Calculated properties

Formula & Symmetry & Method & Result \\
\hline
Ag3AlGe2 & Cmmm & r2SCAN & density ρ 7.24 g/cm3; E_compound − E_competing phases 42 meV per atom; cohesive energy Ec 3.33 eV atom⁻¹; N(EF) 0.21 per eV per atom \\
Nb2NiN4 & C2/m, No. 12 & r2SCAN & density ρ 5.45 g/cm3; E_compound − E_competing phases 144 meV per atom; cohesive energy Ec 5.91 eV atom⁻¹ \\
SnNiMnLi & F-43m, No. 216 & r2SCAN & density ρ 7.00 g/cm3; cohesive energy Ec 3.50 eV atom⁻¹; N(EF) 0.251 per eV per atom \\
Mn2CoO5 & P-1, No. 2 & r²SCAN+U & density ρ 4.91 g/cm3; E_compound − E_competing phases 16 meV per atom \\
Fe2CN & P-42m & r2SCAN & density ρ 5.35 g/cm3; E_compound − E_competing phases 731 meV per atom; cohesive energy Ec 4.79 eV atom⁻¹; N(EF) 0.16 per eV per atom \\
Fe2Ca3B4C4As2 & C2, No. 5 & r2SCAN & density ρ 3.99 g/cm3; E_compound − E_competing phases 76 meV per atom; cohesive energy Ec 5.60 eV atom⁻¹; N(EF) 0.06 per eV per atom \\
Co3Ni24Ge5 & Pm-3m & r2SCAN & density ρ 9.28 g/cm3; E_compound − E_competing phases 33 meV per atom; cohesive energy Ec 4.66 eV atom⁻¹; N(EF) 0.81 per eV per atom \\
Al4Mo3B2 & C2/m, No. 12 & r2SCAN & density ρ 6.04 g/cm3; E_compound − E_competing phases 42 meV per atom; cohesive energy Ec 5.25 eV atom⁻¹; N(EF) 0.18 per eV per atom \\
BiSn2Al & R-3m, No. 166 & r²SCAN+rVV10 & density ρ 7.27 g/cm3; E_compound − E_competing phases 168 meV per atom; cohesive energy Ec 3.14 eV atom⁻¹; N(EF) 0.48 per eV per atom \\
BeCd2O3 & P21, No. 4 & r2SCAN & density ρ 6.99 g/cm3; E_compound − E_competing phases 63 meV per atom; cohesive energy Ec 4.18 eV atom⁻¹ \\
ZrB8 & P-1 & r2SCAN & density ρ 3.95 g/cm3; E_compound − E_competing phases 99 meV per atom; cohesive energy Ec 6.39 eV atom⁻¹; N(EF) 0.10 per eV per atom \\
inverse Heusler CoMn2Si & F-43m, No. 216 & r2SCAN & density ρ 7.30 g/cm3; cohesive energy Ec 4.28 eV atom⁻¹; N(EF) 0.456 per eV per atom \\
Cu2RuO3 & P-1 & r2SCAN & density ρ 6.72 g/cm3; E_compound − E_competing phases 78 meV per atom; cohesive energy Ec 4.54 eV atom⁻¹ \\
Zn3GdO4 & P-3m1, No. 164 & r2SCAN & density ρ 6.63 g/cm3; E_compound − E_competing phases 319 meV per atom; cohesive energy Ec 4.34 eV atom⁻¹; N(EF) 0.10 per eV per atom \\
Li2PtO2 & Immm & r2SCAN & density ρ 7.66 g/cm3; E_compound − E_competing phases 27 meV per atom; cohesive energy Ec 4.37 eV atom⁻¹ \\
MoVCoN4 & P4122, No. 91 & r2SCAN & density ρ 6.31 g/cm3; cohesive energy Ec 5.27 eV atom⁻¹ \\